1. dissociative electron attachment to gas-phase Si2F6 yielding SiF3SiF2⁻ + F, parent molecule: hexafluorodisilane: CCSD(T)//ωB97X-D3(BJ) (remark: not checked against measurements) 0 K thermochemical threshold energy 4.35 eV
2. the aqueous cleavage of the In-P bond of In(OH)2(H2O)-PH2 (a cluster model of InP) by water (helped by NH3), 3 further explicit waters, etchant at 1 mol/L, hydrolysis: PBE0-D3(BJ)/SMD//B3LYP-D4 (remark: this method missed its lab check; the metal has fewer neighbors than in many solids, so may react far more easily than its film; the metal may hold too few waters; ωB97M-V's barriers on metals are below measured ones) effective activation Gibbs energy at 25 °C (maximum rise above the lowest preceding minimum, reactants and off-path minima included) 102.7 kJ/mol, log₁₀(k_TST/s⁻¹) per bond (25 °C, [etchant] = 1 M) -5.2
3. beta-ZrF4 (-111), reaction Zr* + 4 F* + 2 Hacac(g) → Zr vacancy + ZrF2(acac)2(g) + 2 HF(g) at a top Zr atom (originally bonded to 6 F), A = 1.80 nm² per surface cell: RPBE//r2SCAN+rVV10 (remark: r2SCAN+rVV10 missed its lab check on which materials etch) overall reaction energy per removed atom 0.83 eV
4. AlCTi2 [P63/mmc, #194], Co_Al: RPBE on r2SCAN geometries (remark: not checked against measurements) Co impurity formation energy, referenced to bulk Co and bulk Al 1.83 eV
5. alpha-aluminum oxide [R-3c, #167], H_O, q = -1, H relaxed into a vacancy–H_i-like complex, phonon–electron scattering omitted, n_def = 1 × 10^20 cm^-3: PBEsol (partly with r2SCAN force constants) + T-matrix and Boltzmann transport (remark: the same calculation in r2SCAN missed its lab check on dopants that give free carriers; the defect's scattering is probably a little low) avg. phonon-defect relaxation rate 1/τ_def (f = 2 THz) 1.6 ns⁻¹, avg. phonon-defect relaxation rate 1/τ_def (f = 3 THz) 14 ns⁻¹, avg. phonon-defect relaxation rate 1/τ_def (f = 4 THz) 130 ns⁻¹, avg. phonon-defect relaxation rate 1/τ_def (f = 6 THz) 150 ns⁻¹, avg. phonon-defect relaxation rate 1/τ_def (f = 8 THz) 150 ns⁻¹, avg. phonon-defect relaxation rate 1/τ_def (f = 12 THz) 160 ns⁻¹
6. iridium [Fm-3m, #225], unsupported (111) film with a thickness of 2.22 nm, made, 10-atomic-layer-thick film: RPBE on rescaled r2SCAN geometries electronic density of states at the Fermi energy, N(E_F) 1.18 states/(eV atom)
7. gaseous SI2, name: sulfur diiodide: r2SCAN-D4//ωB97X-D3(BJ) (remark: not checked against measurements) vertical ionisation energy (VIE) 8.41 eV, electron affinity (vertical) 1.48 eV, adiabatic electron affinity (EA_a) 2.38 eV, first VDE of the corresponding monoanion 2.94 eV
8. dissociative electron attachment to gas-phase CHF2CN yielding CHFCN⁻ + F, parent molecule: difluoroacetonitrile: r2SCAN-D4//ωB97X-D3(BJ) (remark: not checked against measurements) 0 K thermochemical threshold energy 2.91 eV
9. Si3Ge (P-4m2) with As on 3.12% of the Ge sites (3.8×10²⁰ cm⁻³), ordered alloy, periodic array of neutral dopants, at the undoped r2SCAN lattice, no spin-orbit coupling: r²SCAN (remark: not checked against measurements) energy of the conduction valley at 0.33 of the way from Γ to Z relative to the band edge (undoped host) 0.189 eV, change on doping in the energy of the conduction valley at 0.33 of the way from Γ to Z relative to the band edge 0.048 eV
10. amorphous Ga-Zn mixed oxide with a molar Ga-to-Zn ratio of 1:1, Ga atom (with a share of the trapped electrons; neighbours O at 1.88, 1.88 and 1.92 Å; nearest metal Ga at 2.48 Å; 4.72 Å from the defect) at an O vacancy holding one H (charge -1; as H on metal; the missing O was bonded to 2 Ga and 1 Zn; nearest metals Ga at 1.9 Å, Zn at 1.9 Å, Ga at 2.4 Å, Zn at 3.2 Å and Ga at 3.3 Å): r²SCAN (remark: such values missed their lab check; a learned potential made the glass; metals trap two of the electrons, and in HSE06 such forms are almost never as stable as charge +1) ⁷¹Ga quadrupole coupling C_Q (eQV_zz/h) -22.7 MHz, electric field gradient asymmetry parameter 0.50
11. amorphous silicon oxycarbide with 9% C and no H (modelled as Si42C10O64), one CO molecule, at one cell's lowest site, centred 3.23 Å from the nearest atom of the undisturbed glass, closest contact C to O 3.12 Å: r2SCAN on r2SCAN+rVV10 geometries (remark: not checked against measurements; the glass is a bond-switching model; for the intact gas, which may also react with the glass) E_sol (vs. free gas, < 0 if bound) -0.12 eV
12. β-Si3N4(0001) with 6.0 NH2 and 6.0 NH per nm², band of the rock of NH2 bonded to Si (9 modes per cell), 1.5 nm² cell: r2SCAN+rVV10 contribution of the assigned motion to the band 77 %